Calculated properties

Hf2VN3 in P21/m (spins ferromagnetic) was studied in DFT-LDA, where its computed band gap equals 0.00 eV. Ca2TiSnO6 in #25 was studied in DFT (PBE), where its computed band gap equals 2.61 eV. Within hybrid DFT (HSE06), TeBr2 in #136 (external pressure of 2 GPa) is found to have a computed band gap of 1.15 eV. Within DFT (PBE), GdVO4 in #141 (+2% biaxial strain parallel to (110), zero out-of-plane strain) is found to have a computed band gap of 2.80 eV. Ru3Ni in #36 (uniaxial strain ε = -1% along [001]) was studied in r2SCAN+rVV10, where its computed band gap equals 0.00 eV. Within DFT (PBE), low clinoenstatite MgSiO3 (applied [010]–[001] shear of +1.12%) is found to have a computed band gap of 4.69 eV. As measured, unstrained MgSiO3 (enstatite, Pbca) has a band gap of 8.8 eV (300 K, normal-incidence specular reflectance). Within DFT (PBEsol), ordered Mg0.5Cd0.5S in #166 (+1.5% biaxial strain parallel to (0001), zero out-of-plane strain) is found to have a computed band gap of 1.22 eV. Within GW (G0W0 from PBE), cubic perovskite RbPbBr3 is found to have a computed band gap of 2.65 eV. Within hybrid DFT (HSE06), Al3PAsSb in #8 (cell parameters taken from Ga3PAsSb) is found to have a computed band gap of 1.49 eV. Within r2SCAN+D4, NaGaO2 in P3m1 is found to have a computed band gap of 0.57 eV. rock-salt BaSe in #225 (external pressure of 1 GPa) was studied in GW (G0W0 from LDA), where its computed band gap equals 2.77 eV. Experiment gives BaSe (NaCl structure, Fm-3m) at ambient pressure a band gap of 3.42 eV (2 K, indirect, X-Gamma). A 2D slab of NbOBrI (strained +1.5% along both in-plane axes) was studied in PBE0@PBE, where its computed band gap equals 2.38 eV.